Simulation summary

At the r2SCAN+rVV10 level, a (10-1)-oriented Se12Te17 surface (P1) (remark: may be polar) shows a surface energy γ of 0.3 J/m2.
According to r²SCAN, a (101)-oriented O3SrZr surface (Pnma) has a surface energy γ of 1.3 J/m2.
At the r²SCAN level, a (13-1)-oriented KN3O4 surface (P21/c) shows a surface energy γ of 0.1 J/m2.
At the r²SCAN level, a (201)-oriented Pd4SrTe2 surface (P42/mnm) shows a surface energy γ of 0.8 J/m2.
At the r²SCAN level, the (010) surface of DyCoCd (Cmcm) shows a surface energy γ of 1.0 J/m2.
According to r²SCAN, a (001)-oriented CuGe12P3Si16 surface (P1) (remark: may be polar) has a surface energy γ of 1.1 J/m2.
At the r²SCAN level, the (011) surface of Nb3Ni3Ga2 (Cmcm) (no spin) shows a surface energy γ of 2.2 J/m2.
According to r²SCAN, a (111)-oriented InLaO4Sr surface (Pmc21) has a surface energy γ of 0.9 J/m2.
At the r2SCAN+rVV10 level, the (11-20) surface of Sc4Au3Al (R-3m) shows a surface energy γ of 1.4 J/m2.
At the r²SCAN level, a (100)-oriented Bi3Sr surface (Pm-3m) shows a surface energy γ of 0.4 J/m2.
According to r²SCAN, a (101)-oriented ordered Sr0.2Ca0.8O surface (C2/m) has a surface energy γ of 0.7 J/m2.
According to r²SCAN, a (102)-oriented CaMgSi surface (Pnma) has a surface energy γ of 1.0 J/m2.